First-principles data

r²SCAN+D4 gives Cs<sub>3</sub>Bi<sub>3</sub>SeS<sub>5</sub> (Cm, #8) (remark: doubtful: it includes the strain energy of another functional's geometry) a mixing energy relative to CsBiSe<sub>2</sub> and CsBiS<sub>2</sub> in the R3m structure of 1.708 meV/atom.